NiAl (Pm-3m, cubic), F at a vacancy of Ni near Ni on Al's site | RPBE + defect scattering theory (remark: not checked against measurements; another form has nearly the same energy) | residual resistivity increase per at.% of defects, dilute limit: 13.9 μΩ cm per at.%
a free-standing (-111) film of 6 cation layers cut from monoclinic (P21/c) ZrO2, bare, doped with 2 Dy for Zr and 1 O vacancy per 44 Å² cell, dopants in the outermost cation layer | LDA on r²SCAN+rVV10 geometries (remark: the same calculation in r2SCAN+rVV10 missed its lab check) | Dy dopant segregation energy referenced to the mid-film position, negative for favorable segregation: -0.951 eV per Dy
aqueous reaction of OH⁻ and N(CH<sub>3</sub>)<sub>4</sub>⁺ with Si(NHSiH<sub>3</sub>)<sub>2</sub>(NH<sub>2</sub>)-NH<sub>2</sub> (a model cluster for Si3N4) that breaks the Si–N bond, extra explicit H2O: 3, etchant: 1 mol/L, preassociated, mechanism: associative | r²SCAN-D4/SMD//B3LYP-D4 (remark: this method missed its lab check; in ωB97M-V/SMD it lies below a neighboring minimum, so is no barrier from that side) | G<sub>rel</sub> of the 2nd TS (H transfer, 25 °C, reference: reactants at infinite separation): 17.7 kJ/mol
RhSi (P213), free-standing 1.69 nm diameter [100] nanowire, 82 atoms per repeat, as Rh41Si41 | PBEsol on rescaled r²SCAN geometries (remark: not checked against measurements; partly reconstructed from the ideal cut) | energy per atom relative to the bulk crystal at 0 K: 0.374 eV/atom | (E − E<sub>bulk</sub>)/A at 0 K (A the nominal surface area): 1.98 J m-2
MgZnSe2 (P-4m2), Cd on Mg's site, an ordered alloy, in the growth that favours it most, with chemical potentials relative to the elements of 0 eV for Cd and -1.49 eV for Mg | r²SCAN+rVV10 with HSE06 band edges (remark: the defect may not keep this charge in a larger cell; not checked against measurements) | defect formation energy ΔH<sub>D</sub>,q (q = +1, E<sub>F</sub> = E<sub>V</sub>): 0.26 eV
NH<sub>4</sub>⁺-assisted Si–O cleavage by aqueous HF<sub>2</sub>⁻ in the Si(OSiH<sub>3</sub>)<sub>3</sub>-OSiH<sub>3</sub> model of SiO<sub>2</sub>, extra explicit H2O: 3, etchant: 1 mol/L, preassociated, mechanism: associative | LC-ωPBE-D3(BJ)/SMD//B3LYP-D4 (remark: this method missed its lab check) | G(reactant complex) − G(separated reactants) at 25 °C: 35.1 kJ/mol | relative Gibbs energy of TS1 (Si-F formation, 25 °C, separated reactants taken as zero): 58.0 kJ/mol | Gibbs free energy change for forming the intermediate adduct from the separated reactants at 25 °C: 42.8 kJ/mol | Gibbs free energy of TS2 (Si–O bond cleavage with 2 H transfers) relative to the separated reactants at 25 °C: 57.3 kJ/mol | ΔG(separated reactants → product complex) at 25 °C: 26.0 kJ/mol
single Al adatom on diamond(111) with one H on each top C atom | rev-vdW-DF2 (remark: the same calculation in r2SCAN+rVV10 missed its lab check on barriers; the search for paths was incomplete; a lower point lies beside this saddle) | hopping barrier along the easiest diffusion direction: 0.006 eV
a-SiO<sub>2</sub> with F at an areal density of 4.1 × 10¹⁴ cm⁻², etch step (*O)2SiF2 + NF3(g) → (*O)SiF3 + *ONF2 (NF3 breaking the Si-O back bond), site: Si, initial bonds: F 1.56 Å, F 1.58 Å, O 1.60 Å, O 1.61 Å, bond broken: 1.61 Å, cell area: 1.45 nm² | r²SCAN+rVV10 (remark: one edge is a state of the slab's back; one patch of a glass that a learned potential made; one site of one small amorphous model; the surface is metastable, as it has a lower form) | pre-reaction highest occupied energy level of the slab with respect to vacuum: -8.84 eV | pre-reaction lowest unoccupied energy level of the slab with respect to vacuum: -2.35 eV
Si dangling bond (backed by two Si and one Ge) with added O near the interface of SiO2 on Si0.5Ge0.5(001) strained to Si, in the Si<sub>0.5</sub>Ge<sub>0.5</sub>, 0.8 Å away from interface 2 | HISS (remark: one site in one model; the site was built around H, so may be tight; a lower structure may be missing; the passivant also bonds to other atoms; not checked against measurements) | ΔE(passivation) with O<sub>2</sub> molecules as the source or sink of atoms, for ε<sub>F</sub> at midgap in Si<sub>0.5</sub>Ge<sub>0.5</sub> (negative values exothermic): -3.41 eV | passivation reaction energy (negative if exothermic) from H2O, releasing H2 (Fermi level at mid-gap of Si0.5Ge0.5): -0.65 eV
indium gallium oxide (amorphous, 2 In per 1 Ga), In atom (bonded to 5 O; 3.62 Å from the defect) at an O vacancy (charge +2; the missing O was bonded to 1 In and 2 Ga; nearest metals Ga at 2.1 Å, In at 2.2 Å, Ga at 2.6 Å, Ga at 2.8 Å and In at 3.6 Å) | r2SCAN (remark: such values missed their lab check, which had only other elements; a learned potential made the glass; includes a lasting rearrangement of the glass; the sign means little, as η is near 1) | ¹¹⁵In NQCC (C_Q): -307 MHz | asymmetry η<sub>Q</sub> of the quadrupole coupling tensor: 0.90
a-In–Ga–Zn–O with cation ratio In:Ga:Zn = 2:1:2, O atom (bonded to 3 In and 1 Zn; 2.47 Å from the defect) at interstitial H (charge -1; as a hydroxyl; nearest metals In at 2.6 Å, In at 2.6 Å, Zn at 2.8 Å, In at 2.9 Å and Zn at 3.1 Å) | r2SCAN (remark: such values missed their lab check; a learned potential made the glass; it may ionize in a larger cell; metals trap two of the electrons, and in HSE06 such forms are almost never as stable as charge +1) | ¹⁷O C_Q: 2.60 MHz | asymmetry η<sub>Q</sub> of the quadrupole coupling tensor: 0.43
Si dangling bond with N_3 back-bonding and an added F, near the Si<sub>3</sub>N<sub>4</sub>/GaN interface on the polar faces, interface 2 between GaN (N face, (000-1)) and amorphous Si<sub>3</sub>N<sub>4</sub>, 1.0 Å into the Si<sub>3</sub>N<sub>4</sub> | HISS (remark: one site in one model; a metastable level in HSE06; the glass itself may hold the carrier; a lower structure may be missing; the carrier is trapped on other atoms nearby; the same calculation in HSE06 missed its lab check) | (+1/0) charge transition level above the VBM of GaN: 0.90 eV